DFT results

With vdW-DF-cx, we obtain for a neutral interstitial oxygen atom in Pd5CuAl6 (space group P2/m) (24-atom supercell) a D(E) averaged from about 0.4 eV below to about 0.4 eV above EF of 0.255 states/eV per atom.
Calculations on La12Pd25PtZn8 (space group Pm-3m) with r2SCAN+rVV10 yield a D(E) averaged from about 0.4 eV below to about 0.4 eV above EF of 0.381 states/eV per atom.
Calculations on scandium at the nickel position in B2 nickel monoaluminide (space group Pm-3m) (substitution level 1/16) with hybrid DFT (HSE06) yield a D(E) averaged from about 0.4 eV below to about 0.4 eV above EF of 0.339 states/eV per atom.
With DFT (PBEsol), we obtain for Cd substituting for Ca in SrCaRh2Ge2 (space group P4mm) (1 in 4) a D(E) averaged from about 0.4 eV below to about 0.4 eV above EF of 0.518 states/eV per atom.
With DFT (PBEsol), we obtain for Sc2NiAl8 (space group P4/mmm) a D(E) averaged from about 0.4 eV below to about 0.4 eV above EF of 0.330 states/eV per atom.
With DFT (PBEsol), we obtain for SnPb3GeSi (space group Cm) a D(E) averaged from about 0.4 eV below to about 0.4 eV above EF of 0.192 states/eV per atom and an energy relative to the composition-weighted average of SnGe4Si and SnPb4Si in their Cm forms of 22.16 meV/atom.
With DFT (PBEsol), we obtain for carbon at the nitrogen position (next to 6 V) in NbVN2 (space group P-6m2) (substitution level 1/24) a D(E) averaged from about 0.4 eV below to about 0.4 eV above EF of 0.370 states/eV per atom.
With HSE12s, we obtain for niobium (space group Im-3m) a D(E) averaged from about 0.4 eV below to about 0.4 eV above EF of 1.242 states/eV per atom.
Calculations on iron at the cobalt position in CoCrP2 (space group P2_1/m) (x_Fe = 12.5%) with DFT (PBEsol) yield a D(E) averaged from about 0.4 eV below to about 0.4 eV above EF of 0.681 states/eV per atom.
Calculations on gallium at the tin position in K2NbSnO6 (space group Fm-3m) (substitution level 1/4) with DFT (r2SCAN) yield a D(E) averaged from about 0.4 eV below to about 0.4 eV above EF of 0.576 states/eV per atom.
Calculations on nickel at the silver position in gamma-CuTi-type TiAg (x_Ni = 6.25%) with AM05 yield a D(E) averaged from about 0.4 eV below to about 0.4 eV above EF of 0.582 states/eV per atom.
Calculations on Cd substituting for Cu (next to 3 Al, 3 Co, 1 Cu and 4 Hf) in Hf2CoCu3Al2 (space group P3m1) (1 in 12) with DFT-LDA yield a D(E) averaged from about 0.4 eV below to about 0.4 eV above EF of 0.502 states/eV per atom.
With r2SCAN+D3(BJ), we obtain for neutral vanadium on the tungsten site (next to 3 S and 3 Se) in WVS2Se2 (space group P3m1) (36-atom supercell) a D(E) averaged from about 0.4 eV below to about 0.4 eV above EF of 0.286 states/eV per atom, a spin polarisation near the Fermi level of -26.35 %, a M_tot per cell of 6.275 μ_B and a largest on-site spin moment of 1.003 μ_B.
Calculations on a neutral scandium vacancy defect in Sc2Ta3C4 (space group C2/m) (27-atom supercell) with DFT (PBEsol) yield a D(E) averaged from about 0.4 eV below to about 0.4 eV above EF of 0.312 states/eV per atom.
With r2SCAN+D3(BJ), we obtain for sodium at the strontium position in LiSr2RuO6 (space group P2_1/c) (substitution level 1/8) a D(E) averaged from about 0.4 eV below to about 0.4 eV above EF of 0.341 states/eV per atom, a spin polarisation near the Fermi level of 58.55 %, a M_tot per cell of 2.917 μ_B and a largest on-site spin moment of 0.455 μ_B.
With DFT (r2SCAN), we obtain for neutral cobalt on the boron site in CeCo3B2 (space group P6/mmm) (36-atom supercell) a D(E) averaged from about 0.4 eV below to about 0.4 eV above EF of 0.678 states/eV per atom.
Calculations on YScCu (space group P4/nmm) with hybrid DFT (HSE06) yield a D(E) averaged from about 0.4 eV below to about 0.4 eV above EF of 0.882 states/eV per atom.
With TPSS, we obtain for IrNi2Zn4 (space group I4/mmm) a D(E) averaged from about 0.4 eV below to about 0.4 eV above EF of 0.368 states/eV per atom.
With hybrid DFT (HSE06), we obtain for Hf2NbB6 (space group P6/mmm) a D(E) averaged from about 0.4 eV below to about 0.4 eV above EF of 0.174 states/eV per atom.
Calculations on cobalt at the nickel position (4-fold site) in Ca2Ni3GaSi4 (space group C222) (substitution level 1/9) with mBEEF yield a D(E) averaged from about 0.4 eV below to about 0.4 eV above EF of 0.419 states/eV per atom.
With PBEsol+SOC, we obtain for RhGa4Al (space group I4/mcm) a D(E) averaged from about 0.4 eV below to about 0.4 eV above EF of 0.357 states/eV per atom.
Calculations on neutral interstitial zinc in Sc2Au2Zn3 (space group C2/m) (28-atom supercell) with DFT (r2SCAN) yield a D(E) averaged from about 0.4 eV below to about 0.4 eV above EF of 0.461 states/eV per atom.
Calculations on Ti5Mo3Al4N4 (space group P3m1) with DFT-LDA yield a D(E) averaged from about 0.4 eV below to about 0.4 eV above EF of 0.547 states/eV per atom.
Calculations on Na substituting for Hf in HfTe3 (space group P21/m) (1 in 8) with optB88-vdW yield a D(E) averaged from about 0.4 eV below to about 0.4 eV above EF of 0.378 states/eV per atom.
Calculations on a neutral N vacancy in U2SbN2 (space group I4/mmm) (25-atom cell) with DFT (PBEsol) yield a D(E) averaged from about 0.4 eV below to about 0.4 eV above EF of 1.738 states/eV per atom, a spin polarisation near the Fermi level of 83.84 %, a M_tot per cell of 17.96 μ_B and a largest on-site spin moment of 1.413 μ_B.
With optB88-vdW, we obtain for a neutral Zr interstitial in Zr4GaGeC2 (space group P-6m2) (32-atom cell) a D(E) averaged from about 0.4 eV below to about 0.4 eV above EF of 0.404 states/eV per atom.
Calculations on ordered Ta0.25Nb0.75As0.25P0.75 (space group Cm) with DFT (r2SCAN) yield a D(E) averaged from about 0.4 eV below to about 0.4 eV above EF of 0.211 states/eV per atom.
With HSEsol, we obtain for vanadium at the titanium position (site 1 of 2) in Ti3C2O (space group C2/m) (substitution level 1/18) a D(E) averaged from about 0.4 eV below to about 0.4 eV above EF of 0.248 states/eV per atom.
Calculations on a neutral manganese vacancy defect (next to 3 Mn, 5 Ru and 6 V) in V2Mn3Ru3 (space group R3m) (32-atom supercell) with DFT (PBEsol) (remark: doubtful) yield a D(E) averaged from about 0.4 eV below to about 0.4 eV above EF of 0.870 states/eV per atom, a spin polarisation near the Fermi level of 50.82 %, a M_tot per cell of 20.73 μ_B and a largest on-site spin moment of 2.984 μ_B.
With hybrid DFT (HSE06), we obtain for a neutral aluminum vacancy defect (next to 6 Al, 3 Cr and 3 Ti) in Ti3CrAl2C2 (space group P3m1) (32-atom supercell) a D(E) averaged from about 0.4 eV below to about 0.4 eV above EF of 0.267 states/eV per atom, a spin polarisation near the Fermi level of 0.96 %, a M_tot per cell of 7.807 μ_B and a largest on-site spin moment of 2.217 μ_B.
With BLYP, we obtain for tungsten at the tantalum position in TaMnGe (space group P-62m) (substitution level 1/9) a D(E) averaged from about 0.4 eV below to about 0.4 eV above EF of 0.734 states/eV per atom, a spin polarisation near the Fermi level of 7.91 %, a M_tot per cell of 7.071 μ_B and a largest on-site spin moment of 0.995 μ_B.
With HISS, we obtain for Pt9AuCu2 (space group P4/mmm) a D(E) averaged from about 0.4 eV below to about 0.4 eV above EF of 0.560 states/eV per atom.